First-principles data

BaMgAu, (101) film, about 12 Å thick (on the ordered crystal's own axes), with Cu for the outermost Au | GGA-PBEsol | density of electronic states g(E) within roughly 0.2 eV on either side of the Fermi level 0.767 states/eV per atom
Ti₂CrZn in P4/mmm, (110) slab, 8.7 Å film | r2SCAN+rVV10 | density of electronic states g(E) within roughly 0.2 eV on either side of the Fermi level 1.269 states/eV per atom
Ca₃Pt₄Ga₂ in C2/m | HSE06 (remark: doubtful) | density of electronic states g(E) within roughly 0.2 eV on either side of the Fermi level 0.372 states/eV per atom
SrZnSn₂ in P2₁/m | HISS | density of electronic states g(E) within roughly 0.2 eV on either side of the Fermi level 0.191 states/eV per atom
Sc₈AgGa₂ in C2/m, (110) slab, 8.9 Å film | r²SCAN | density of electronic states g(E) within roughly 0.2 eV on either side of the Fermi level 1.290 states/eV per atom
Pd2Si in Fm-3m | r²SCAN | density of electronic states g(E) within roughly 0.2 eV on either side of the Fermi level 0.558 states/eV per atom | mean Fermi velocity ⟨v_F⟩ 5.852 10⁵ m/s
ScAuIn in P63/mmc, (10-10) surface, 8.3 Å film | r²SCAN | density of electronic states g(E) within roughly 0.2 eV on either side of the Fermi level 0.592 states/eV per atom
Heusler ZrNi2In in Fm-3m, (110) surface, 4.4 Å film | r²SCAN | density of electronic states g(E) within roughly 0.2 eV on either side of the Fermi level 1.056 states/eV per atom
Au₂Ag₃ in Immm, (001) slab, 14.3 Å film | v2-sregTM | density of electronic states g(E) within roughly 0.2 eV on either side of the Fermi level 0.274 states/eV per atom
Ta₂CSb₂ in R3̄m | HISS | density of electronic states g(E) within roughly 0.2 eV on either side of the Fermi level 0.343 states/eV per atom
CaYCu₂Ga₄ in Amm2, (110) slab, 3.6 Å film | r²SCAN | density of electronic states g(E) within roughly 0.2 eV on either side of the Fermi level 0.507 states/eV per atom
LiYCu₂P₂, (10-10) film, about 14 Å thick | r²SCAN | density of electronic states g(E) within roughly 0.2 eV on either side of the Fermi level 0.097 states/eV per atom